DFT results

formula  case  theory  remark  F passivation (binding) energy vs. interstitial F at 4.9 Å depth in GaN, EF − E_VBM = 0 in GaN, positive if bound [eV]
nitrogen dangling bond with three Ga neighbours plus an added F atom, near the interface of Si3N4 grown on the polar faces of GaN  1.1 Å deep in GaN, interface 2, N-face (000-1) GaN/Si3N4  DFT-r2SCAN  one site in one model; the site was built around H, so may be tight; a lower structure may be missing; a nearby site is lower; a lower state of another sort isn't counted; not checked against measurements  2.14